DFT results

crystal; space group; theory; result; experiment
Zn5OSe4; I-4m2, no. 119; r2SCAN; "density 5.47 g/cm³; energy relative to the most stable decomposition products 91 meV/atom; cohesive energy 2.95 eV atom⁻¹"; -
3R-niobium disulfide; -; r²SCAN+rVV10; "density 4.40 g/cm³; energy relative to the most stable decomposition products 0 meV/atom"; density = 4.54 g/cm³